Simulation summary

r2SCAN+rVV10 run on β-Si3N4(10-10) (NH2: 4.5 nm⁻², NH: 4.5 nm⁻²), band of the symmetric N-C stretch of CH3 bonded to N (3 modes per cell) at the reacting site after the step N-H* + Hf(NMe2)4 → N-Hf(NMe2)3* + HNMe2, 1.3 nm² supercell (remark: such values missed their lab check in r2SCAN+rVV10; the product may have lower forms) finished: lowest harmonic frequency in the band = 967 cm⁻¹, highest harmonic normal-mode frequency within the band = 987 cm⁻¹, ω_harm for an E-field along the surface normal = 977 cm⁻¹, ω_harm (E ∥ surface) = 970 cm⁻¹
r2SCAN+rVV10 run on α-cristobalite SiO2(101) with 4.9 single silanols per nm², band of the Si-O stretch of OH bonded to Mg and Si (3 modes per cell) at the reacting site after the step Mg-O-H* + HfCl4 → Mg-O-HfCl3* + HCl (earlier: MgCp2 binds at O-H and loses Cp as CpH, then H2O replaces the grafted group's Cp with OH, releasing CpH), 1.6 nm² cell (remark: such values missed their lab check in r2SCAN+rVV10; the product may have lower forms) finished: lowest harmonic frequency in the band = 879 cm⁻¹, highest harmonic normal-mode frequency within the band = 902 cm⁻¹, ω_harm for an E-field along the surface normal = 899 cm⁻¹, ω_harm (E ∥ surface) = 883 cm⁻¹
r2SCAN+rVV10 run on hydroxylated α-Al2O3(0001), with 15.3 bridging OH per nm², band of the bend of CH bonded to two C and Ru (mixed with the bend of OH bonded to two Al; the 5th highest in wavenumber of 5 such; 5 modes per cell) at the reacting site after the step O-H* + Ru(EtCp)2 → O-Ru(EtCp)* + EtCpH, 1.4 nm² cell (remark: such values missed their lab check in r2SCAN+rVV10; the product may have lower forms) finished: lowest harmonic frequency in the band = 779 cm⁻¹, highest harmonic normal-mode frequency within the band = 831 cm⁻¹
r2SCAN+rVV10 run on otherwise H-covered Si(110), band of the antisymmetric deformation of GeH3 bonded to Ge (4 modes per cell) at the reacting site after the step Ge2H6(g) → GeH3* + GeH3* (at two bonded surface atoms (bare Ge and bare Ge)), 1.3 nm² cell (remark: the product may have lower forms) finished: lowest harmonic frequency in the band = 868 cm⁻¹, highest harmonic normal-mode frequency within the band = 887 cm⁻¹